Calculated properties

isolated Pd adatom on H-terminated Si(100)-(2×1) (one H per dimer atom) / r²SCAN+rVV10 (remark: the adatom is metastable, as it's lower once it enters or rearranges the surface) / adatom–H bond length (shortest) at the most stable site: 1.90 Å / Δz from the clean surface's topmost atom, at the most stable binding site: -0.35 Å / Bader charge at the most stable site: -0.35 e / adatom local spin magnetic moment, magnitude, by Hirshfeld analysis at the energetically most favorable site: 0.00 μB
a single Ir adatom on diamond(111), with one H on each top C atom / r²SCAN+rVV10 / nearest H neighbor distance in the transition-state geometry of the most favorable hop: 1.63 Å / height above the topmost atom of the clean surface at the saddle point of the lowest-barrier hop: 0.74 Å / Bader charge at the transition state of the lowest-barrier hop: 0.34 e / magnitude of the adatom's Hirshfeld magnetic moment (spin only) at the easiest hop's transition state: 0.93 μB